Simulation summary

| crystal | symmetry | method | energy of mixing from GaO and AlO in the Imm2 structure [meV/atom] |
|---|---|---|---|
| AlGaO2 | Cc, no. 9 | MACE-MPA-0 (machine-learned potential) | -42.35 |